Computed values

Na₂PtO₂ (001)/Cs₂Se₃ (010) interface, lattice match 3 by r²SCAN+rVV10 -> W_sep 0.386 J/m², minimum atom–atom distance between film and substrate 2.86 Å, interface dipole 0.490 eV
hafnium dodecaboride (110)/scandium tantalate (110) interface by r²SCAN+rVV10 -> minimum atom–atom distance between film and substrate 1.44 Å, interface dipole 1.28 eV
F-43m GaAs(110) on Cmcm BaCu4S3(011) by r²SCAN+rVV10 with HSE06 band edges -> ΔEv (GaAs relative to BaCu₄S₃) 0.415 eV, ΔEc (GaAs relative to BaCu₄S₃) 0.855 eV
Fm-3m ErAs(100) on Fd-3m ZrMo2(100) by r²SCAN+rVV10 -> W_sep 2.27 J/m², minimum atom–atom distance between film and substrate 2.49 Å, interfacial contact potential 0.260 eV
Pm-3n W(100) on I-42m Ag2BaGeS4(001) by r²SCAN+rVV10 with HSE06 band edges (remark: this method failed a lab check: a barrier's change between two metals on one substrate) -> n-type SBH 0.577 eV, p-type SBH 1.05 eV
a-La₂Si₂O₇/gallium nitride insulator-semiconductor interface by r2SCAN meta-GGA (remark: a learned potential made the glass) -> ρ (insulator) 4.48 g/cm3, insulator's high-frequency relative permittivity ε∞ 3.16
InGaN₂ (100) [wurtzite (11-20)] covered by zinc selenide (110), lattice match 2 by r²SCAN+rVV10 with HSE06 band edges -> ΔEv (ZnSe relative to InGaN₂) 0.319 eV, ΔEc (ZnSe relative to InGaN₂) 1.07 eV
F-43m ZnSe(110) on Pbam PbZrO3(001) by r²SCAN+rVV10 -> W_sep 0.668 J/m², minimum atom–atom distance between film and substrate 2.02 Å, interface dipole 1.72 eV